First-principles data

Task: estimate the PBEsol result for Cr7Ga3 (space group C2/m, No. 12) (remark: doubtful).
Answer: shortest Cr–neighbor distance in the first coordination shell 2.380 angstrom and maximum first-shell bond length around chromium 3.162 angstrom

Task: estimate the r2SCAN result for CsCr5Se8 (space group C2/m, No. 12).
Answer: shortest Cr–neighbor distance in the first coordination shell 2.483 angstrom and maximum first-shell bond length around chromium 2.664 angstrom